Calculated properties

[PBE0-D3(BJ)//ωB97X-D3(BJ)] prereaction complex for gas-phase formation of W(CH3)3(OH)3 and CH4 from W(CH3)4(OH)2 and H2O by protonolysis, singlet state (remark: not checked against measurements): ΔH(298 K) relative to separated reactants = -23.8 kJ mol⁻¹
[ωB97M-V//ωB97X-D3(BJ)] reactant complex for gas-phase oxidative addition of CH3OH to CuI to give CuH(CH3O)I, singlet state (remark: not checked against measurements): ΔH(298 K) relative to separated reactants = -104.9 kJ mol⁻¹
[PW6B95-D3(BJ)//ωB97X-D3(BJ)] intermediate minimum on the potential energy surface for the gas-phase ligand exchange CrO2Cl2 + AlH(CH3)2 → CrH(O)2Cl + Al(CH3)2Cl, 2S+1 = 1, both reactant-side and product-side bonds present (remark: not checked against measurements): ΔH(298 K) relative to separated reactants = -104.9 kJ mol⁻¹
[r2SCAN-D4//ωB97X-D3(BJ)] intermediate in the insertion reaction RhCl3 + SiHCl → Rh(SiHCl2)Cl2 in the gas phase, 2S+1 = 1, both reactant-side and product-side bonds present (remark: not checked against measurements; a ground state's spin is unsure): ΔH(298 K) relative to separated reactants = -380.4 kJ mol⁻¹
[PW6B95-D3(BJ)//ωB97X-D3(BJ)] intermediate of the gas-phase ligand exchange Si(OCH3)4 + SiH3N(CH3)2 → Si(N(CH3)2)(OCH3)3 + SiH3OCH3, 2S+1 = 1, both reactant-side and product-side bonds present (remark: not checked against measurements): ΔH(298 K) relative to separated reactants = 26.6 kJ mol⁻¹
[ωB97M-V//ωB97X-D3(BJ)] reactant complex of the gas-phase ligand exchange Rh(EtCp)(cod) + AlCl3 → Rh(cod)Cl + Al(EtCp)Cl2, singlet; cod: 1,5-cyclooctadiene (remark: not checked against measurements): ΔH(298 K) relative to separated reactants = -90.1 kJ mol⁻¹
[ωB97M-V//ωB97X-D3(BJ)] the product complex of the gas-phase ligand exchange Ta(CH3)3I2 + Al(CH3)3 → Ta(CH3)4I + Al(CH3)2I, singlet (remark: not checked against measurements): ΔH(298 K) relative to separated reactants = -69.9 kJ mol⁻¹
[ωB97M-V//ωB97X-D3(BJ)] product adduct in the gas-phase ligand-exchange reaction of RhF6 with Zn(C2H5)2 to give Rh(C2H5)F5 and Zn(C2H5)F, quartet spin state (remark: not checked against measurements): ΔH(298 K) relative to separated reactants = -563.3 kJ mol⁻¹
[PW6B95-D3(BJ)//ωB97X-D3(BJ)] product adduct in the gas-phase ligand-exchange reaction of IrH3F3 with AlH3 to give IrH4F2 and AlH2F, quartet spin state (remark: not checked against measurements; a species has a lower, rearranged form; strong spin-orbit coupling is left out; a species is a high-lying quartet, not what would really form): ΔH(298 K) relative to separated reactants = -446.3 kJ mol⁻¹
[PBE0-D3(BJ)//ωB97X-D3(BJ)] gas-phase Ga(C2H5)3 + NH2 abstraction product complex before separation into Ga(C2H4)(C2H5)2 and NH3, doublet state (remark: not checked against measurements): ΔH(298 K) relative to separated reactants = -130.4 kJ mol⁻¹
[PBE0-D3(BJ)//ωB97X-D3(BJ)] product complex of the gas-phase ligand exchange Hf(N(CH3)2)4 + AlI3 → Hf(N(CH3)2)3I + Al(N(CH3)2)I2, singlet state (remark: not checked against measurements): ΔH(298 K) relative to separated reactants = -262.3 kJ mol⁻¹
[ωB97M-V//ωB97X-D3(BJ) (ωB97X-V for some structures)] reactant complex of the gas-phase oxidative addition MoCp(CO)(NO) + HBr → MoHCpBr(CO)(NO), singlet state (remark: not checked against measurements): ΔH(298 K) relative to separated reactants = -78.3 kJ mol⁻¹
[r2SCAN-D4//ωB97X-D3(BJ)] product adduct in the gas-phase ligand-exchange reaction of VOCl3 with AlI3 to give VOCl2I and AlClI2, singlet state (remark: not checked against measurements): ΔH(298 K) relative to separated reactants = -87.5 kJ mol⁻¹
[PW6B95-D3(BJ)//ωB97X-D3(BJ)] prereaction complex for the ligand exchange HfH(CH3O)3(g) + BH3(g) → HfH2(CH3O)2(g) + BH2OCH3(g), singlet state (remark: not checked against measurements): ΔH(298 K) relative to separated reactants = -212.5 kJ mol⁻¹
[PW6B95-D3(BJ)//ωB97X-D3(BJ)] reactant complex of the gas-phase protolysis Cu(dmap)2 + HCOOH → Cu(HCOO)(dmap) + Hdmap, doublet; Hdmap: 1-dimethylamino-2-propanol, dmap: 1-dimethylamino-2-propoxide (remark: not checked against measurements): ΔH(298 K) relative to separated reactants = -64.7 kJ mol⁻¹
[PBE0-D3(BJ)//ωB97X-D3(BJ) (ωB97X-V for some structures)] complex of Re(SiH3)Cl4 with SiH3Cl resulting from gas-phase silyl group transfer between ReCl5 and Si2H6, total spin 1 (remark: not checked against measurements; strong spin-orbit coupling is left out): ΔH(298 K) relative to separated reactants = -83.2 kJ mol⁻¹
[ωB97M-V//ωB97X-D3(BJ)] product complex of the gas-phase protolysis RhCp(CO)2 + PH3 → Rh(PH2)(CO)2 + CpH, singlet state (remark: not checked against measurements): ΔH(298 K) relative to separated reactants = 47.9 kJ mol⁻¹
[PBE0-D3(BJ)//ωB97X-D3(BJ)] reactant complex of the gas-phase abstraction Ru(C2H5)Cp(CO)2 + O → Ru(CH3CH)Cp(CO)2 + OH, total spin 1 (remark: not checked against measurements): ΔH(298 K) relative to separated reactants = -34.4 kJ mol⁻¹
[r2SCAN-D4//ωB97X-D3(BJ)] pre-reaction complex for the gas-phase abstraction reaction SnCl4 + SiCl3 → SnCl3 + SiCl4, doublet state (remark: not checked against measurements): ΔH(298 K) relative to separated reactants = -12.5 kJ mol⁻¹
[PBE0-D3(BJ)//ωB97X-D3(BJ)] reactant complex of the gas-phase abstraction Rh(EtCp)(CO)2 + CH3 → Rh(cyclo[C(CH2CH2)CHCHCHCH])(CO)2 + CH4, doublet state (remark: not checked against measurements): ΔH(298 K) relative to separated reactants = -4.0 kJ mol⁻¹
[r2SCAN-D4//ωB97X-D3(BJ)] the reactant complex of the gas-phase protolysis VCl4 + H2O2 → V(OOH)Cl3 + HCl, doublet (remark: not checked against measurements): ΔH(298 K) relative to separated reactants = -37.7 kJ mol⁻¹
[PW6B95-D3(BJ)//ωB97X-D3(BJ)] intermediate of the gas-phase ligand exchange Mo(CH2CHCH2)Cp(CO)2 + AlI3 → MoCpI(CO)2 + Al(CH2CHCH2)I2, 2S+1 = 1, both reactant-side and product-side bonds present (remark: not checked against measurements): ΔH(298 K) relative to separated reactants = -41.7 kJ mol⁻¹
[ωB97M-V//ωB97X-D3(BJ)] the reactant complex of the gas-phase protolysis Ir(acac)3 + CH3OH → Ir(CH3O)(acac)2 + Hacac, singlet; Hacac: acetylacetone (enol), acac: acetylacetonate (remark: not checked against measurements): ΔH(298 K) relative to separated reactants = -36.9 kJ mol⁻¹
[PW6B95-D3(BJ)//ωB97X-D3(BJ)] the product complex of the gas-phase protolysis Ru(CH2CHCH2)2(cod) + HCl → Ru(CH2CHCH2)(cod)Cl + CH3CHCH2, singlet; cod: 1,5-cyclooctadiene (remark: not checked against measurements): ΔH(298 K) relative to separated reactants = -74.6 kJ mol⁻¹
[PBE0-D3(BJ)//ωB97X-D3(BJ) (ωB97X-V for some structures)] the product complex of the gas-phase abstraction Ni(acac)2 + NH2 → Ni(CH3C(O)CHC(CH2)O)(acac) + NH3, quartet; acac: acetylacetonate (remark: not checked against measurements; a ground state's spin is unsure): ΔH(298 K) relative to separated reactants = -124.0 kJ mol⁻¹
[r2SCAN-D4//ωB97X-D3(BJ)] prereaction complex for gas-phase formation of Ti(CH3O)Cl3 and CH4 from Ti(CH3)Cl3 and CH3OH by protonolysis, singlet state (remark: not checked against measurements): ΔH(298 K) relative to separated reactants = -43.1 kJ mol⁻¹
[PBE0-D3(BJ)//ωB97X-D3(BJ)] reactant complex of the gas-phase abstraction Pt(MeCp)(CH3)3 + CF3 → Pt(cyclo[C(CH2)CHCHCHCH])(CH3)3 + CHF3, doublet state (remark: not checked against measurements): ΔH(298 K) relative to separated reactants = -3.4 kJ mol⁻¹
[r2SCAN-D4//ωB97X-D3(BJ)] the product complex of the gas-phase ligand exchange Al(C2H5)2Cl + Zn(C2H5)2 → Al(C2H5)3 + Zn(C2H5)Cl, singlet (remark: not checked against measurements): ΔH(298 K) relative to separated reactants = -69.2 kJ mol⁻¹
[PBE0-D3(BJ)//ωB97X-D3(BJ)] reactant complex of the gas-phase insertion TaH3Cp2 + SiHCl → TaH2(SiH2Cl)Cp2, singlet state (remark: not checked against measurements): ΔH(298 K) relative to separated reactants = -111.5 kJ mol⁻¹
[r2SCAN-D4//ωB97X-D3(BJ)] product adduct in the gas-phase ligand-exchange reaction of MoO(CH3)Cl3 with Al(CH3)3 to give MoO(CH3)2Cl2 and Al(CH3)2Cl, singlet state (remark: not checked against measurements): ΔH(298 K) relative to separated reactants = -109.6 kJ mol⁻¹
[PW6B95-D3(BJ)//ωB97X-D3(BJ)] complex between the products InBrF2 and HF of the gas-phase InF3 + HBr protolysis, singlet state (remark: not checked against measurements): ΔH(298 K) relative to separated reactants = -137.0 kJ mol⁻¹
[PBE0-D3(BJ)//ωB97X-D3(BJ)] the reactant complex of the gas-phase insertion InF3 + SiHCl → In(SiHClF)F2, singlet (remark: not checked against measurements): ΔH(298 K) relative to separated reactants = -167.6 kJ mol⁻¹